DFT results

[HSE] BaY2NiO5 (010) surface in Immm, no. 71, 2 O termination above BaY2NiO, from the bulk band edges: E_vac − E_CBM = 2.5 eV